| Formula | Symmetry | System | Theory | Remark | Result | experiment |
|---|---|---|---|---|---|---|
| tetragonal BaLaF5 | P4/mmm | - | PBEsol | - | volume per atom 15.1 Å^3/atom | - |
| rhombohedral MgPd3In3 | R-3m | Ag-on-In substitution, 1/12 substitution | r2SCAN+SOC | doubtful: it includes the strain energy of another functional's geometry | ΔE_sub 0.48 eV | - |
| orthorhombic Ba2CuGeSi2 | Fmmm | neutral Ge-on-Si antisite defect, relative to the pure elements, supercell of 24 atoms | PBEsol | - | E_form -0.15 eV | - |
| hexagonal Mg3Ir2PtIn3(10-10) | P-62m | 19.7-Å-thick slab | TM | - | theoretical band gap Eg 0.00 eV | - |
| tetragonal Ag3CuAl3(110) | I4mm | 8.4-Å-thick slab | r2SCAN+rVV10 | doubtful: the k-mesh, or the interpolation on it, may be too coarse | WF 4.53 eV | - |
| tetragonal ScZrSi | P4/nmm | neutral Sc-on-Zr antisite defect, 24-atom supercell | vdW-DF3-opt1 | - | near-Fermi-level density of states (DOS, window half-width ≈ 0.4 eV) 0.795 states/eV per atom | - |
| TiSi3O8 | C2 | neutral O vacancy (site 1 of 4), 24-atom cell | PBEsol | - | mean outward NN displacement Δr around the defect -0.352 angstrom; maximum atomic displacement in the host lattice 0.627 angstrom | - |
| hexagonal cesium bromide | P6_3/mmc | - | r2SCAN | - | theoretical minimum direct energy gap 4.592 eV | CsBr (Pm-3m): band gap 7.3 eV |
| tetragonal HgSb2(110) | I4_1/amd | 8.2-Å-thick slab | HSE06 | - | theoretical band gap Eg 0.81 eV | - |
| Sr2AuZn3 | Fmmm | neutral Zn vacancy (site 2 of 2), 36-atom cell | PBEsol | - | near-Fermi-level density of states (DOS, window half-width ≈ 0.4 eV) 0.613 states/eV per atom | - |
| monoclinic MoTlOI4 | C2 | - | r2SCAN+rVV10 | not the ground state | magnetic moment per atom 0.14 μB/atom | - |
| orthorhombic Ca2SnTe3(010) | Immm | 9.5-Å-thick slab | HSE06 | - | theoretical band gap Eg 1.64 eV | - |
| Ba3RuPd4Au4 | P2 | - | r2SCAN | - | enthalpy of formation -0.43 eV atom⁻¹ | - |
| monoclinic ThPo2Br2(001) | C2/m | 13.5-Å-thick slab | PBEsol | - | E_vac − E_CBM 4.85 eV | - |
| trigonal Hf3Nb2Mo3C4 | P3m1 | - | PBEsol | - | enthalpy of formation -0.24 eV atom⁻¹ | - |
| ilmenite-type zinc metagermanate(10-11) | R-3 | 4.1-Å-thick slab | r2SCAN | - | E_vac − E_CBM 3.92 eV | - |
| ZrTaSi | I4/mmm | - | PBEsol | - | near-Fermi-level density of states (DOS, window half-width ≈ 0.2 eV) 0.498 states/eV per atom; G_Hill 66.22 GPa; aggregate Young's modulus Y (VRH) 175.3 GPa; c11 212.9 GPa; c12 190.8 GPa; c13 85.47 GPa | - |
| tetragonal BaZnIn3(100) | I4mm | 7.1-Å-thick slab | SCAN+rVV10 | doubtful: it includes the strain energy of another functional's geometry | γ_surf 0.82 J m⁻² | - |
| rhombohedral cesium hexafluoroiodate(V) | R-3 | Cl-on-F substitution, 1/18 substitution | HSE06 | - | theoretical largest Eg near the Fermi energy 5.148 eV; theoretical energy gap between occupied and unoccupied states 5.148 eV | - |
| trigonal NiCuSb2(10-10) | P-3m1 | 10.5-Å-thick slab | PBEsol | - | γ_surf 0.86 J m⁻² | - |
| rhombohedral Ca2LaBiO6 | R-3 | - | PBEsol | - | volume per atom 15.2 Å^3/atom | - |
| Hf3Zr6N | Cmc21 | F substituting for N, 1 in 4 | r2SCAN+SOC | - | near-Fermi-level density of states (DOS, window half-width ≈ 0.4 eV) 0.742 states/eV per atom | - |
| rhombohedral VSnO2 | R-3m | In-on-Sn substitution, 1/7 substitution | PBEsol | - | near-Fermi-level density of states (DOS, window half-width ≈ 0.4 eV) 0.691 states/eV per atom; spin polarization near EF 81.38 %; max. atomic spin moment ms 1.496 Bohr magnetons | - |
| hexagonal ZrOs3B2 | P6/mmm | - | MACE-MPA-0 (machine-learned potential) | - | bulk modulus K 263 GPa | - |
| tetragonal CoIn2(101) | I4/mcm | 4.2-Å-thick slab | r2SCAN | - | ionization potential (IP) 4.19 eV | - |
| Na2TiF6 | P-31m | neutral Li interstitial, 27-atom cell | r2SCAN+D3(BJ)-ATM | - | theoretical largest Eg near the Fermi energy 5.199 eV; theoretical energy gap between occupied and unoccupied states 0.000 eV | - |
| tetragonal ordered InAs0.75Sb0.25 | P-4m2 | Sn-on-As substitution (site 2 of 2), 1/12 substitution | mBEEF | doubtful: it includes the strain energy of another functional's geometry | ΔE_sub 1.38 eV | - |
| cubic lithium orthoniobate | I-43m | Y-on-Nb substitution, 1/4 substitution | optPBE-vdW | - | net spin magnetic moment per cell 1.999 Bohr magnetons; max. atomic spin moment ms 0.329 Bohr magnetons | - |
| keatite (silicon dioxide) | - | neutral Si-site vacancy (site 2 of 2), 36-atom supercell, Si-rich conditions | PBEsol | - | E_form 16.36 eV | - |
| orthorhombic Au6Ag5Ge(001) | Immm | 12.2-Å-thick slab | SG4 | doubtful: the k-mesh, or the interpolation on it, may be too coarse | near-Fermi-level density of states (DOS, window half-width ≈ 0.2 eV) 0.267 states/eV per atom | - |
| tetragonal AgZnPS4(100) | I-4 | 11.3-Å-thick slab | PBEsol | - | γ_surf 0.29 J m⁻² | - |
| cubic RuIr7 | Fm-3m | Ni-on-Ir substitution (next to 12 Ir), 1/28 substitution | PBEsol | - | near-Fermi-level density of states (DOS, window half-width ≈ 0.4 eV) 0.963 states/eV per atom | - |